Computed values

compound & symmetry & theory & cell volume per atom [Å^3/atom] \\
\hline
zinc-blende MnN & F$\bar{4}$3m, #216 & SOGGA & 9.2 \\